First-principles data

ferroelectric Pca2_1 Hf0.5Zr0.5O2(001) film sandwiched between Ti-terminated TiN(111) electrodes under short-circuit conditions, 8 cation planes thick, ordered alloy, rock-salt TiN strained to fit the film, abrupt single-domain model, polarization counted from cubic fluorite, with Ti in place of all the outermost cations at its top interface, polarized away from the top interface, planes counted from the interface that the polarization points away from by r2SCAN+rVV10 (remark: not checked against measurements; the film became distorted at an interface) => mean cation Bader charge in cation plane 7 2.54 e, mean cation Bader charge in cation plane 8 1.97 e
a shorted capacitor of polar (Pca21) Hf0.5Zr0.5O2 (001) between W(110) electrodes, 8 cation planes thick, ordered alloy, bcc W strained to fit the film, abrupt single-domain model, polarization counted from cubic fluorite, with La in place of all the outermost cations and 1/2 O removed for each outermost cation at its top interface, polarized away from the top interface, planes counted from the interface that the polarization points away from by r2SCAN+rVV10 (remark: not checked against measurements) => mean cation Bader charge in cation plane 7 2.66 e, mean cation Bader charge in cation plane 8 2.31 e